Fe substituting for Ir in IrCo6 in P-6m2 (25% Fe) was studied in r²SCAN, where its density of states within about 0.4 eV of the Fermi level equals 0.864 states/eV per atom, its spin polarisation near the Fermi level equals -56.47 %, its net spin moment of the cell equals 47.67 μB and its largest spin moment on one atom equals 2.893 μB.